Formula, System, Functional, Remark, Hf 4f7/2 binding energy shift relative to the substrate peak [eV]
clean monoclinic HfO2(001) surface, "surface Hf atom (bonded to 4 O, and to 2 O of the adsorbate; 0.7 Å below the adsorbate-free surface's top heavy atom) beside reacted hexafluoroacetylacetone (enol) (split into C5HF6O2 (on Hf and O) and H (on O)), adsorption density 0.95 nm⁻²", HSE06 ΔSCF on r2SCAN+rVV10 geometries, "its lab check passed, but had no case like this; the surface is metastable, as it has a lower form; other products may be lower; less sure for a transition metal in a compound", -0.26